First-principles data

Compound & Symmetry & Method & Result \\
\hline
Y3Ga7Al2 & Cmmm & r²SCAN & absorption cross section per unit volume of a small sphere in water from 400 to 700 nm 11 μm²/μm³; absorption cross section per unit volume of a small sphere in water from 700 to 1350 nm 4.1 μm²/μm³ \\
Ag-In compound AgIn8 & No. 139 & r²SCAN & d_NN(In–In) 3.16 angstrom; first-neighbor distance r(Ag–In) 3.22 angstrom \\
Ca2MgIr3Ga4 & P-4m2 & r²SCAN & interband part of Im ε(ω) at a photon energy of 3 eV 10; interband part of Im ε(ω) at a photon energy of 5 eV 4.5 \\
NaGa3O2F6 & No. 164 & r²SCAN & E_above_hull 39 meV per atom; atomisation energy per atom 4.39 eV atom⁻¹; calculated density 4.18 g cm⁻³ \\
ScCo4Sn4Ge2 & I-42m & r²SCAN & Sc 3d projected DOS at the Fermi level (states/eV per Sc atom) 0.56; Co 3d projected DOS at the Fermi level (states/eV per Co atom) 0.68; Sn 5s projected DOS at the Fermi level (states/eV per Sn atom) 0.026; Sn 5p projected DOS at the Fermi level (states/eV per Sn atom) 0.19; Ge 4s projected DOS at the Fermi level (states/eV per Ge atom) 0.030; Ge 4p projected DOS at the Fermi level (states/eV per Ge atom) 0.21 \\
Mg-Ir-In compound Mg2IrIn3 & No. 194 & r²SCAN & mean Bader charge on magnesium atoms 1.52 e; mean Bader charge on iridium atoms -1.89 e; mean Bader charge on indium atoms -0.38 e \\
cesium mercury tin sulfide (Cs2Hg3Sn2S8) & No. 2 & r2SCAN+rVV10 & average volume of cesium atoms by Bader partitioning 38.2 Å^3; average volume of mercury atoms by Bader partitioning 25.1 Å^3; average volume of tin atoms by Bader partitioning 17.9 Å^3; average volume of sulfur atoms by Bader partitioning 31.0 Å^3 \\
PtGeS4 & No. 10 & HSE & theoretical minimum direct energy gap 2.15 eV; theoretical fundamental gap including spin–orbit effects 1.87 eV; theoretical direct gap E_g,dir with spin-orbit coupling included 2.15 eV \\
yttrium antimonide (Y5Sb3) & No. 193 & r2SCAN+rVV10 & theoretical fundamental gap including spin–orbit effects 0.00 eV \\
Ta-W-Mo compound Ta3W2Mo & No. 123 & r²SCAN & Ta 5d projected DOS at the Fermi level (states/eV per Ta atom) 0.47; W 5d projected DOS at the Fermi level (states/eV per W atom) 0.76; Mo 4d projected DOS at the Fermi level (states/eV per Mo atom) 0.70 \\
Ta-V compound Ta4V9 & No. 166 & r²SCAN & number of electrons in occupied 5d states per Ta atom 4.1; occupied Ta 5d band center relative to the Fermi level -1.64 eV; number of electrons in occupied 3d states per V atom 4.0; occupied V 3d band center relative to the Fermi level -1.31 eV \\
Ti-Nb-Ru compound Ti5NbRu4 & No. 123 & r²SCAN & cell volume per atom 15.0 Å³ per atom \\